DFT results

According to PET-MAD-S 1.6+D3(BJ) (machine-learned potential), Zn2As3Br (C2/c) has a lowest zone-center optical phonon frequency (negative if imaginary) of 52.89 cm^-1, an isotropic average of the lattice thermal conductivity tensor at 300 K of 3.782 W/m·K and a mean phonon thermal conductivity κ_ph at 300 K, excluding phonon-isotope scattering of 3.808 W/m·K.
According to LDA, mercury telluride (P4₂/mnm) ((001) plane strained biaxially by +1.5%) has a lowest zone-center optical phonon frequency (negative if imaginary) of 15.72 cm^-1.
According to EAM (force field), chi-WCo₃ (-3% [0001] uniaxial strain, lateral dimensions fixed) has a lowest zone-center optical phonon frequency (negative if imaginary) of -94.25 cm^-1.
At the PBEsol level, wolframite-type nickel tungstate (+3% biaxial strain in (100), no Poisson relaxation) (remark: not the ground state) shows a lowest zone-center optical phonon frequency (negative if imaginary) of 84.12 cm^-1.